DFT results

PET-OMat-S+D3(BJ) (machine-learned potential) predicts that trigonal silicon diselenide (SiSe₂) (P3₁21, no. 152) has a wavenumber of the lowest-lying optical phonon at the Brillouin zone centre (negative if imaginary) of 43.10 cm-1.
GGA-PBEsol predicts that trigonal GaBNP (P3m1, no. 156) (at 10 GPa) has a wavenumber of the lowest-lying optical phonon at the Brillouin zone centre (negative if imaginary) of 147.8 cm-1.